First-principles data

B3LYP-D4/C-PCM with no outer waters gives aqueous [Rh(NH3)3(H2O)3]³⁺ (octahedral, singlet) a Rh–N(ammine) bond distance of 2.033 angstrom and a Rh–OH2 bond length of 2.104 angstrom.